Computed values

Ag2CdSnS4 (I-4) / r2SCAN+rVV10 / calculated VBM–CBM gap 0.77 eV
Nd2B5C3 (Amm2, orthorhombic) / DFT (r2SCAN) (remark: 4f levels left out) / calculated VBM–CBM gap 0.00 eV
CaIrO3-type gallia, treated as non-magnetic / r2SCAN+U / formation energy from the elements -1.89 eV per atom; vs measured: Ga2O3 (monoclinic, C2/m): formation enthalpy = -1089.1 kJ/mol (298 K)
Zr3S2 (P63/mmc, hexagonal) / DFT (r2SCAN) / density 5.78 g/cc / energy above the convex hull of competing phases 12 meV atom⁻¹ / cohesive energy per atom 6.08 eV per atom / DOS at EF 0.21 per eV per atom
Ni3MgB2 (Cccm, orthorhombic) / DFT (r2SCAN) / electrical resistivity due to phonon scattering at 300 K in the direction of highest conductivity, calculated with r²SCAN 17.27 μΩ-cm
HfVTe (P4/nmm) / DFT (r2SCAN) / calculated VBM–CBM gap 0.00 eV
Be4Pb2O7 (P63mc, hexagonal) / DFT (r2SCAN) / density 7.38 g/cc / energy above the convex hull of competing phases 32 meV atom⁻¹ / cohesive energy per atom 5.36 eV per atom
palladium(IV) oxide (Pbcn, orthorhombic) / r2SCAN+rVV10 / mean atomic volume 10.3 A^3/atom